HSE06 (with r2SCAN's spin-orbit coupling added) predicts that rhombohedral BiAlO3 (R3c) (gap: HSE06, wavelength: 589, thickness: 500) has a calculated band gap with spin-orbit coupling of 3.62 eV and a calculated excess of the least direct gap over the band gap with spin-orbit coupling of 0.02 eV.